With r²SCAN, from the Fermi surface, we obtain for ZrPdSi (space group Pnma) an average Drude plasma frequency of 1.05 eV.
Calculations on thorium rhodium boride (ThRh3B2) (space group P6/mmm, #191) with r²SCAN+rVV10, from the Fermi surface yield an average Drude plasma frequency of 5.19 eV.
Calculations on LiZr3SbTe3 (space group P21/m) with r²SCAN+rVV10, from the Fermi surface yield an average Drude plasma frequency of 1.31 eV.
With r²SCAN+rVV10, from the Fermi surface, we obtain for SrPb (space group Cmcm) an average Drude plasma frequency of 2.91 eV.
Calculations on cesium palladium lead sulfide (CsPd5PbS2) (space group P4/mmm, #123) with PBEsol, from the Fermi surface yield an average Drude plasma frequency of 2.77 eV.
Calculations on Mg2Ir5B2As (space group P4/mbm) with r²SCAN, from the Fermi surface yield an average Drude plasma frequency of 4.15 eV.
With r²SCAN, from the Fermi surface, we obtain for lithium platinum hydride (LiPtH2) (space group R-3m, #166) an average Drude plasma frequency of 5.59 eV.
Calculations on NaGe6As6 (space group C2/m, #12) with r²SCAN, from the Fermi surface yield an average Drude plasma frequency of 2.50 eV.
With r²SCAN, from the Fermi surface, we obtain for silver oxide (AgO) (space group I41/acd, #142) an average Drude plasma frequency of 2.86 eV.
Calculations on neodymium antimonide (NdSb2) (space group Cmce, #64) with r²SCAN+rVV10, from the Fermi surface yield an average Drude plasma frequency of 3.48 eV.
Calculations on the Ir-Sn compound IrSn2 (space group I4/mcm, #140) with r²SCAN, from the Fermi surface yield an average Drude plasma frequency of 5.15 eV.
With r²SCAN, from the Fermi surface, we obtain for SrCuPH (space group P4/nmm, #129) an average Drude plasma frequency of 3.61 eV.